First-principles data

## the reaction Ir(Me-amd)* → Ir* + Me-amd* on Al/Ir-terminated IrAl(110), Me-amd: N,N'-dimethylacetamidinate
harmonic transition-state theory on RPBE//rev-vdW-DF2 results
log₁₀ of the forward rate constant k_f (s⁻¹) at 200 °C: -0.3
log₁₀ of the forward rate constant k_f (s⁻¹) at 300 °C: 1.7
log₁₀ of the forward rate constant k_f (s⁻¹) at 400 °C: 3.0
lg(k_rev/s⁻¹) at 300 °C, site-normalised, unit coverages: 8.8

## HCOOH(ad) → COOH(ad) + H(ad) on EtCp/Ru(0001) (EtCp precoverage 1.3 × 10¹⁴ cm⁻²), surface cell area 1.59 nm²
harmonic transition-state theory on optB88-vdW//rev-vdW-DF2 results
remark: the same calculation in rev-vdW-DF2 missed its lab check on clean surfaces' barriers
log₁₀ of the forward rate constant k_f (s⁻¹) at 200 °C: 10.4
log₁₀ of the forward rate constant k_f (s⁻¹) at 300 °C: 10.7
log₁₀ of the forward rate constant k_f (s⁻¹) at 400 °C: 10.9
lg(k_rev/s⁻¹) at 300 °C, site-normalised, unit coverages: 3.3

## reaction H2* + Cl* → HCl* + H* on Mo/Si-terminated tetragonal MoSi2(110)
harmonic transition-state theory on optB88-vdW//rev-vdW-DF2 results
remark: the same calculation in rev-vdW-DF2 missed its lab check on barriers
log₁₀(k_1/s⁻¹), forward step, per site with θ = 1 for each adsorbed reactant, T = 200 °C: -1.6
log₁₀(k_1/s⁻¹), forward step, per site with θ = 1 for each adsorbed reactant, T = 300 °C: 0.8
log₁₀(k_1/s⁻¹), forward step, per site with θ = 1 for each adsorbed reactant, T = 400 °C: 2.5
lg(k_rev/s⁻¹) at 300 °C, site-normalised, unit coverages: 11.6

## elementary step Ir(CH2CHCH2)3* + H* → Ir(CH2CHCH2)2* + CH3CHCH2* on Ir(211)
harmonic transition-state theory on r2SCAN+rVV10//rev-vdW-DF2 results
remark: the same calculation in rev-vdW-DF2 missed its lab check on barriers; a much lower path may exist; only an estimate, as no saddle converged
log₁₀(k_1/s⁻¹), forward step, per site with θ = 1 for each adsorbed reactant, T = 200 °C: -6.8
log₁₀(k_1/s⁻¹), forward step, per site with θ = 1 for each adsorbed reactant, T = 300 °C: -3.2
log₁₀(k_1/s⁻¹), forward step, per site with θ = 1 for each adsorbed reactant, T = 400 °C: -0.7
lg(k_rev/s⁻¹) at 300 °C, site-normalised, unit coverages: -8.3

## the reaction Al(CH3O)(CH3)2* → Al(CH3O)(CH3)* + CH3* on Al-terminated Al3Ta(110)
harmonic transition-state theory on RPBE//rev-vdW-DF2 results
remark: only an estimate, as no saddle converged
log₁₀ of the forward rate constant k_f (s⁻¹) at 200 °C: 12.2
log₁₀ of the forward rate constant k_f (s⁻¹) at 300 °C: 12.4
log₁₀ of the forward rate constant k_f (s⁻¹) at 400 °C: 12.5
lg(k_rev/s⁻¹) at 300 °C, site-normalised, unit coverages: 11.4
reactive sticking coefficient at 300 °C (log10): 0.0

## *CH3C(O)O → *CH2C(O)O + *H over Rh(211)
harmonic transition-state theory on rev-vdW-DF2 results
remark: this method missed its lab check on barriers
log₁₀ of the forward rate constant k_f (s⁻¹) at 200 °C: 1.7
log₁₀ of the forward rate constant k_f (s⁻¹) at 300 °C: 3.5
log₁₀ of the forward rate constant k_f (s⁻¹) at 400 °C: 4.7
lg(k_rev/s⁻¹) at 300 °C, site-normalised, unit coverages: 6.3

## reaction Co(EtCp)* → Co(cyclo[C(CHCH3)CHCHCHCH])* + H* on Co(0001)
harmonic transition-state theory on RPBE//rev-vdW-DF2 results
remark: the barrier may be too low, as DFT didn't follow the whole path
log₁₀ of the forward rate constant k_f (s⁻¹) at 200 °C: -2.4
log₁₀ of the forward rate constant k_f (s⁻¹) at 300 °C: 0.2
log₁₀ of the forward rate constant k_f (s⁻¹) at 400 °C: 2.0
lg(k_rev/s⁻¹) at 300 °C, site-normalised, unit coverages: 7.4

## dissociation of adsorbed cyclo[CH(SiH2)CHCHCHCH] into cyclo[CH(SiH)CHCHCHCH]* and H* on Co/Si-terminated CoSi2(110)
harmonic transition-state theory on RPBE//rev-vdW-DF2 results
remark: the saddle has no imaginary mode on a rigid slab
log₁₀ of the forward rate constant k_f (s⁻¹) at 200 °C: 8.9
log₁₀ of the forward rate constant k_f (s⁻¹) at 300 °C: 9.6
log₁₀ of the forward rate constant k_f (s⁻¹) at 400 °C: 10.1
lg(k_rev/s⁻¹) at 300 °C, site-normalised, unit coverages: 12.9

## reaction Ni(iPr-amd)* + H* → Ni* + HiPr-amd* on Al/Ni-terminated NiAl(110), HiPr-amd: N,N'-diisopropylacetamidine, iPr-amd: N,N'-diisopropylacetamidinate
harmonic transition-state theory on optB88-vdW//rev-vdW-DF2 results
remark: the same calculation in rev-vdW-DF2 missed its lab check on barriers; the saddle is only one stage's, and another may be higher; a much lower path may exist; DFT didn't follow the whole path
log₁₀(k_1/s⁻¹), forward step, per site with θ = 1 for each adsorbed reactant, T = 200 °C: -1.7
log₁₀(k_1/s⁻¹), forward step, per site with θ = 1 for each adsorbed reactant, T = 300 °C: 0.9
log₁₀(k_1/s⁻¹), forward step, per site with θ = 1 for each adsorbed reactant, T = 400 °C: 2.8
lg(k_rev/s⁻¹) at 300 °C, site-normalised, unit coverages: 5.4

## Rh(CH3CH(CH2)CH3)* → Rh* + CH3CH(CH2)CH3* over the Al/Rh-terminated RhAl (110) surface
harmonic transition-state theory on rev-vdW-DF2 results
remark: this method missed its lab check on barriers
log₁₀ of the forward rate constant k_f (s⁻¹) at 200 °C: 3.0
log₁₀ of the forward rate constant k_f (s⁻¹) at 300 °C: 4.6
log₁₀ of the forward rate constant k_f (s⁻¹) at 400 °C: 5.8
lg(k_rev/s⁻¹) at 300 °C, site-normalised, unit coverages: 8.8

## reaction chain-C6* → CCCCC* + C* on Si-terminated tetragonal WSi2(112), chain-C6: a chain of bare carbon atoms
harmonic transition-state theory on rev-vdW-DF2 results
remark: this method missed its lab check on barriers; the surface itself rearranges; only an estimate, as no saddle converged
log₁₀ of the forward rate constant k_f (s⁻¹) at 200 °C: -5.6
log₁₀ of the forward rate constant k_f (s⁻¹) at 300 °C: -2.2
log₁₀ of the forward rate constant k_f (s⁻¹) at 400 °C: 0.2
lg(k_rev/s⁻¹) at 300 °C, site-normalised, unit coverages: 3.3

## reaction SiH2SiH2* → 2 SiH2* on Co/Si-terminated CoSi(100) precovered with 12.8 Si per nm², surface cell area 1.17 nm²
harmonic transition-state theory on optB88-vdW//rev-vdW-DF2 results
remark: the same calculation in rev-vdW-DF2 missed its lab check on clean surfaces' barriers; the surface itself rearranges
log₁₀ of the forward rate constant k_f (s⁻¹) at 200 °C: 0.0
log₁₀ of the forward rate constant k_f (s⁻¹) at 300 °C: 2.3
log₁₀ of the forward rate constant k_f (s⁻¹) at 400 °C: 3.9